{"formula": "Ba3PbSe4", "sg": "Pm-3m", "xc": "DFT-PBE", "remark": "doubtful: the cell and its end members may not have kept one structure", "mixing enthalpy with respect to Fm-3m BaSe and Fm-3m PbSe [meV per atom]": 16.39}